* Pt3PdGe2 [Pmc2_1], (110) surface plane, 9.9 Å thick film: MACE-MPA-0 (machine-learned potential) surface energy 1.20 J/m2
* In6TiSc5 [Immm], (001) surface plane, 13.3 Å thick film: HSE06 hybrid DFT (remark: doubtful: it includes the strain energy of another functional's geometry) surface energy 1.06 J/m2
* Al3NiY3Ge2 [P-62m], (10-10) surface plane, 6.0 Å thick film: GAM surface energy 1.37 J/m2
* PdMoHf4 [P4/mmm], (110) surface plane, 11.7 Å thick film: r2SCAN+D3(BJ) surface energy 2.24 J/m2
* RuV2 [P-3m1], (10-11) surface plane, 10.7 Å thick film: PET-OMat-S (machine-learned potential) surface energy 2.98 J/m2
* VPd2Au [R3m], (11-20) surface, 6.9 Å film: HSE06 hybrid DFT (remark: doubtful: it includes the strain energy of another functional's geometry) surface energy 1.37 J/m2
* Rb2SbF5 [Cmcm], (001) surface plane, 10.2 Å thick film: r2SCAN meta-GGA surface energy 0.29 J/m2
* Tl2MgCl4 [C2/m], (100) surface plane, 11.6 Å thick film: HSE06 hybrid DFT surface energy 0.09 J/m2